DFT results

Formula  Symmetry  Theory  mh* (harmonic average over directions) [m_e]
In2Ga2Al3As7  No. 119  DFT (PBEsol)  0.117